Q: What does r2SCAN give for hexagonal AgGaY (space group P-6m2)?
A: The unscreened free-carrier plasma energy ħω_p is 3.51 eV, the lowest of the three principal unscreened plasma energies is 3.32 eV, the energy of the lowest-lying plasmon is 7.46 eV, the quasi-static Q_LSPR (−ε_1/ε_2) at 633 nm is 0.25, the solar absorptance of an opaque sample is 44 % and the luminous transmittance T_lum for a 10 nm thin film is 31 %.

Task: estimate the r2SCAN+rVV10 shifted to the HSE06 gap result for BaHfS3 (space group Pm-3m).
Answer: direct absorption coefficient at 589 nm 5.0 per μm and ideal solar conversion efficiency of a 0.5 micron thick PV cell without phonon-assisted absorption 17.7 %

Task: estimate the r2SCAN result for tetragonal Al7La2Pd (space group I4_1md).
Answer: ΔH_f -0.6 eV atom⁻¹

Task: estimate the r2SCAN result for tetragonal CaGe3Rh (space group I4mm).
Answer: wavelength at the reflectance minimum 520 nm and reflectance at the dip minimum 45 %

Q: What does r2SCAN give for trigonal O6ScWY (space group P-31c)?
A: The hydrostatic pressure coefficient of the energy gap is 13.4 meV/GPa, the calculated dE_g/d ln V is -1.99 eV, the calculated slope of the minimum direct gap vs. ln(V/V_0) is -2.09 eV and the inverse volume compressibility is 149 GPa.

Q: What does r2SCAN give for tetragonal Pd2SrZn4 (space group P4_2/mnm)?
A: The N(E_F) is 0.30 per eV per atom.

Task: estimate the r2SCAN+rVV10 result for cubic Br3CsPb (space group Pm-3m).
Answer: B/G 2.32, longitudinal sound velocity v_L 2.75 km/s, transverse wave speed c_T 1.44 km/s, v_m 1.61 km/s, Debye temperature T_D 139 K and κ_min 0.26 W m⁻¹ K⁻¹

Task: estimate the HSE06 result for orthorhombic H2InRb (space group Pnma).
Answer: calculated energy gap 2.0 eV